monoclinic Tl2WI2Cl4 [C2/m] was studied in r2SCAN+U+rVV10, where its me* equals 2.30 mₑ.
Within r2SCAN+U+rVV10, trigonal NaMnPuBr6 [P-31c] is found to have an E_above_hull of 29 meV per atom, a ρ_calc of 4.82 g/cc and a formation energy E_f calculated with spin–orbit coupling (SOC) of -1.638 eV atom⁻¹.
Within r2SCAN+rVV10, trigonal LiTl2RhCl6 [P-3m1] is found to have a first-order pressure coefficient of the electronic gap of -36.2 meV/GPa, a theoretical change in band gap per unit volumetric strain of 0.75 eV, a theoretical hydrostatic deformation potential of the lowest direct gap (dE/d ln V) of 1.22 eV and a modulus of hydrostatic compression of 20.8 GPa.
Within r2SCAN meta-GGA, orthorhombic YNi2Ga5 [Immm] is found to have a Re εr at 633 nm wavelength of 1.7 and an ε″(633 nm) of 26.